We ran r2SCAN on BaSi [Cmcm] and found that its ε2 at 3 eV excluding the intraband (Drude) term is 13 and its ε2 at 5 eV excluding the intraband (Drude) term is 6.6.